With r²SCAN, we obtain for Y$_{2}$BeS$_{4}$ (Pnma) a net magnetization of 0.0 μB per atom. Calculations on AlZr$_{3}$Ti$_{5}$WO$_{20}$ (P1) with r²SCAN yield a net magnetization of 0.0 μB per atom. Calculations on KGa9Sn2O16 (R-3m) with r²SCAN yield a net magnetization of 0.0 μB per atom. Calculations on Mg3Zn5Pt4O16 (Cmm2) with r²SCAN yield a net magnetization of 0.0 μB per atom. With r²SCAN, we obtain for YMgAlGeO6 (C2) a net magnetization of 0.0 μB per atom. Calculations on Cs2RuIr3SiAs3 (P1) with r²SCAN yield a net magnetization of 0.0 μB per atom. Calculations on Hf$_{3}$WMo(PO$_{4}$)$_{6}$ (R3) with r2SCAN+U yield a net magnetization of 0.0 μB per atom. Calculations on Y4O4NI (P-3m1) with r2SCAN+rVV10 yield a net magnetization of 0.0 μB per atom.